{"compound": "Mo2AlLiO8", "space_group": "P-1", "system": "point defect W_Mo (site 1 of 2), 1 in 8", "method": "HSE", "cell parameter a [Å]": 6.629, "b lattice parameter [Å]": 6.996, "c-axis length [Å]": 7.300, "⟨dNN⟩ (dopant site, 4-fold coordination) [Å]": 1.770, "relative change in volume per atom [%]": 0.098}
{"compound": "BiSeBr", "space_group": "P3m1", "system": "free-standing 2D crystal, 2 layers", "method": "HSE06+BSE", "binding energy of the lowest zero-momentum exciton [eV]": 0.356, "energy of the first bright exciton [eV]": 1.800}
{"compound": "TiGe3O8", "space_group": "Pmmm", "system": "Ga substituting for Ge (site 2 of 3), 1 in 9", "method": "GGA-PBEsol", "ΔE_sub [eV]": 1.2}
{"compound": "CrTiHfN3", "space_group": "P3m1", "system": "neutral Hf vacancy, 24-atom cell", "method": "LDA", "remark": "not the ground state; doubtful", "net spin magnetization integrated over the cell [Bohr magnetons]": 9.165}
{"compound": "AlMn", "system": "(100)-oriented film, about 8 Å thick (on the ordered crystal's own axes), with In for the outermost Al", "method": "MS-PBEl", "calculated bandgap [eV]": 0.0}
{"compound": "ZnAg2La3", "space_group": "P4/mmm", "method": "WC", "calculated bandgap [eV]": 0.0}
{"compound": "Sr5Ca2", "space_group": "C2/m", "method": "GGA-PBEsol", "remark": "without LO-TO splitting", "maximum zone-center phonon frequency (no LO-TO splitting) [cm⁻¹]": 123}
{"compound": "Ta4CoP", "space_group": "P4/mcc", "system": "(101) surface, 7.7 Å film", "method": "r2SCAN+rVV10", "remark": "doubtful: it includes the strain energy of another functional's geometry", "surface energy [J m-2]": 3.0}